DFT results

HSE06 predicts that La_Hf in m-hafnia (charge +2, spin 3/2, about C1 symmetry, nucleus: O with 3 Hf at 2.09 to 2.24 Å and 1 O at 2.31 Å, 5.25 Å from the atom with the most spin) (remark: a lower, rearranged state exists) has a p-projected spin magnetization within the atom's PAW sphere of 0.352 electrons.

HSE06 gives the P_Si-F_O associate in quartz (silica) [No. 154] (charge -1, spin 1/2, about C1 symmetry, nucleus: O with 1 Si at 1.61 Å and 1 P at 1.62 Å, 1.62 Å from the atom with the most spin) (remark: this charge is never the stable one) a p-projected spin magnetization within the atom's PAW sphere of 0.008 electrons.

HSE06 predicts that C_O in alpha-aluminum oxide [No. 167] (charge -1, spin 1/2, about C2 symmetry, nucleus: O with 4 Al at 1.85 to 1.96 Å, 2.73 Å from the atom with the most spin, mean of 2 alike) has a p-projected spin magnetization within the atom's PAW sphere of 0.025 electrons.

HSE06 gives Ge_N in beta-silicon nitride [No. 176] (charge +2, spin 1/2, on the N site with 3 Si at a mean 1.73 Å, about C1 symmetry, nucleus: N with 3 Si at 1.68 to 1.75 Å, 3.02 Å from the atom with the most spin) (remark: this charge is never the stable one) a p-projected spin magnetization within the atom's PAW sphere of 0.067 electrons.

HSE06 predicts that La on Hf's site in HfZrO4 [Pc] (polar orthorhombic phase, Hf and Zr in alternate (001) planes, charge +1, spin 1, about C1 symmetry, nucleus: O with 1 O at 2.08 Å, 2 Hf at 2.20 to 2.26 Å and 2 Zr at 2.21 to 2.32 Å, 6.37 Å from the atom with the most spin) (remark: a lower, rearranged state exists; the defect's images may have set the spin's place) has a p-projected spin magnetization within the atom's PAW sphere of 0.336 electrons.

HSE06 gives the V_Ga-F_N associate in hexagonal gallium nitride (charge 0, spin 1/2, about C1 symmetry, nucleus: N with 3 Ga at 1.92 to 1.93 Å, with the most spin) a p-projected spin magnetization within the atom's PAW sphere of 0.539 electrons.

HSE06 predicts that N on O's site next to a vacancy of O in wurtzite ZnO [P63mc] (charge 0, spin 1/2, about Cs symmetry, nucleus: O with 4 Zn at 1.94 to 1.99 Å, 1.94 Å from the atom with the most spin, mean of 2 alike, the lower in isotropic coupling's size of 2 such) (remark: this charge is never the stable one) has a p-projected spin magnetization within the atom's PAW sphere of 0.016 electrons.

HSE06 gives S_O in InGaZnO₄ (IGZO) [No. 10] (Ga and Zn ordered in rows, charge +1, spin 1/2, on the O site with 2 Ga and 2 Zn at a mean 2.03 Å, about Cs symmetry, nucleus: O with 1 Zn at 1.95 Å and 3 In at 2.17 to 2.18 Å, 2.94 Å from the atom with the most spin) (remark: this charge is never the stable one) a p-projected spin magnetization within the atom's PAW sphere of 0.062 electrons.

HSE06 predicts that Fe on Ti's site in anatase TiO2 [I41/amd] (charge +2, spin 2, about Cs symmetry, nucleus: O with 1 Fe at 1.78 Å and 2 Ti at 2.03 to 2.06 Å, 1.78 Å from the atom with the most spin) (remark: a lower, rearranged state exists) has a p-projected spin magnetization within the atom's PAW sphere of 0.015 electrons.